Simulation summary

| compound | symmetry | functional | magnetic moment per atom [μ_B/atom] |
|---|---|---|---|
| monoclinic IrSn<sub>5</sub>Ga<sub>19</sub>O<sub>40</sub> | Cm | r²SCANh | 0.00 |